Calculated properties

Formula & Symmetry & Theory & Remark & Result \\
\hline
lindgrenite (Cu3Mo2O8(OH)2) & - & r2SCAN & - & Pugh's ratio B/G 1.72; longitudinal sound velocity 4.69 km s⁻¹; transverse sound velocity 2.69 km s⁻¹; average sound velocity 2.98 km s⁻¹; ΘD 385 K; amorphous limit of the lattice thermal conductivity 1.1 W/(m K) \\
HfZr4Cu & No. 123 & r2SCAN & - & width of the energy range where the principal components of Re ε differ in sign 0.00 eV; average interband dielectric loss factor ε″ over the 800–2500 nm band 51 \\
Rb2MgMnH6 & P-3m1 & r2SCAN & - & electron effective mass 2.90 m0 \\
Y3Au4Al2 & No. 38 & r2SCAN & metallic, and in good metals electrons carry most of the heat & Pugh's ratio B/G 3.84; longitudinal sound velocity 3.77 km s⁻¹; transverse sound velocity 1.66 km s⁻¹; average sound velocity 1.87 km s⁻¹; ΘD 202 K; amorphous limit of the lattice thermal conductivity 0.52 W/(m K) \\
Sr2RhP & No. 160 & r²SCAN+rVV10 & - & ε″ (interband, 3 eV) 5.0; ε″ (interband, 5 eV) 3.7 \\
SrPtBi & No. 109 & r²SCAN+rVV10 & - & unsigned quadrupole coupling constant (QCC) of Bi 85.2 MHz; highest-frequency Bi NQR line 14.0 MHz \\
CaYMg4 & No. 216 & r2SCAN & - & average volume per atom 27.0 Å^3/atom \\
Zr5CrSb2 & I4/mcm & r2SCAN & - & Zr 4d PDOS at EF (states/eV/Zr atom) 0.91; Cr 3d PDOS at EF (states/eV/Cr atom) 0.66; Sb 5s PDOS at EF (states/eV/Sb atom) 0.012; Sb 5p PDOS at EF (states/eV/Sb atom) 0.090 \\
ZrMoMn4 & No. 216 & r2SCAN & - & colour parameter L* 79; redness (a*) 0.00; b* 0.00; C* 0.00 \\
Mo2O3 & No. 167 & GW (G0W0 from r²SCAN) & - & calculated band-gap energy 1.92 eV \\
La2RuCuN & No. 123 & r2SCAN & - & unscreened Drude ħω_p 4.08 eV; unscreened plasma energy (minimum over polarisation directions) 3.99 eV; lowest plasmon energy 11.78 eV; plasmonic quality factor −ε1/ε2 at 633 nm 0.30; solar absorptance at zero transmittance 44 %; T_vis of a 10 nm film 29 % \\
TbCrO4 & No. 98 & r²SCAN+U & - & hole effective mass in the ab plane 11 m0; hole effective mass along c 3.1 m0 \\
Y3AgAl3 & C2/m & r2SCAN & - & net spin moment 0.08 μ_B/atom \\
Rb2LiGdCl6 & Fm-3m & r²SCAN+rVV10 & - & ΔHf -2.46 eV/atom \\
VP4O12 & No. 12 & HSE06 & - & highest V on-site moment magnitude within atom-centered spheres 0.80 Bohr magnetons \\
YMgAgAu & No. 216 & r2SCAN & - & Y 4d PDOS at EF (states/eV/Y atom) 1.18; Ag 4d PDOS at EF (states/eV/Ag atom) 0.055; Au 5d PDOS at EF (states/eV/Au atom) 0.074 \\
Sr2Pt3Al4Si & P-4m2 & r2SCAN & - & calculated band gap including spin-orbit coupling 0.00 eV \\
SnSbO4 & Cmmm & r2SCAN & - & occupation n_5p per Sb atom 1.2; VBM-referenced center of mass of the occupied Sb 5p partial DOS -6.82 eV; occupation n_2p per O atom 5.0; VBM-referenced center of mass of the occupied O 2p partial DOS -5.11 eV \\
ZrCo3B & No. 221 & r2SCAN & - & plasma energy 1.50 eV; root-mean-square Fermi velocity 1.73 ×10⁵ m/s; resistivity–mean free path product (ρλ) 47.6 ×10⁻¹⁶ Ω m² \\
CoPt4Cu & No. 123 & r2SCAN & - & closest Co–Pt contact distance 2.63 Å; closest Pt–Cu contact distance 2.64 Å \\
ZnTeO4 & No. 60 & HSE06 & - & calculated minimum direct band gap 2.43 eV; calculated band gap including spin-orbit coupling 2.44 eV; calculated minimum direct band gap with spin-orbit coupling 2.44 eV \\
TiPt12Zn3 & No. 123 & r2SCAN & - & DOS(EF) 0.75 per eV per atom \\
AgAl2 & P3m1 & r2SCAN & - & plasma energy 6.34 eV; root-mean-square Fermi velocity 9.55 ×10⁵ m/s; resistivity–mean free path product (ρλ) 12.4 ×10⁻¹⁶ Ω m²; minimum unscreened plasma frequency 5.58 eV; maximum plasma frequency 6.69 eV; ρλ product along the best axis 11.3 ×10⁻¹⁶ Ω m² \\
HfFe4Rh & No. 216 & r2SCAN & - & magnitude of the Hf spin magnetic moment with spin-orbit coupling 0.38 Bohr magnetons; magnitude of the Fe spin magnetic moment with spin-orbit coupling 2.72 Bohr magnetons; magnitude of the Rh spin magnetic moment with spin-orbit coupling 0.94 Bohr magnetons; total spin magnetic moment with spin-orbit coupling 10.73 μB per formula unit \\